1. Ag2AuGe (No. 25): r²SCAN root-mean-square band velocity at EF 10.63 10⁵ m/s, plasma frequency along the a axis 6.86 eV, Drude plasma frequency for E ∥ b 7.60 eV, c-axis plasma frequency 6.05 eV